First-principles data

* Y-Pt-Ag compound Y3PtAg2 [P-3m1, No. 164]: r2SCAN bandgap calculated with spin–orbit coupling (SOC) 0.00 eV